DFT results

BaCd$_{15}$Be$_{8}$O$_{24}$ in P1, #1 by r2SCANh → V/N 12.2 Å3/atom